First-principles data

Formula & Space group & Theory & Stiffness matrix element C11 [GPa] & Stiffness matrix element C12 [GPa] & Stiffness matrix element C13 [GPa] & Stiffness matrix element C33 [GPa] & Stiffness matrix element C44 [GPa] & Stiffness matrix element C66 [GPa] \\
\hline
InHf3 & I4/mmm, #139 & r2SCAN & 167 & 93.9 & 72.7 & 175 & 80.9 & 86.2 \\